compound, system, functional, remark, result
SiH2I2 adsorbed on Si/Ti-terminated C54-TiSi2(131) (axes a < b < c), -, detailed balance with unit sticking on rev-vdW-DF2, "this method missed its lab check on binding energies; an adsorbate has partly split; some starts fell apart, so it may be short-lived", log10 of the desorption rate constant in s⁻¹ (200 °C) -6.8; log10 of the desorption rate constant in s⁻¹ (300 °C) -2.7; log10 of the desorption rate constant in s⁻¹ (400 °C) 0.1
gaseous Ga(NH2)2⁻, "singlet, anion of: diamidogallium", ωB97X-D3(BJ), -, Hirshfeld charge on the Ga atom -0.21 e; Hirshfeld charge on each amido ligand -0.39 e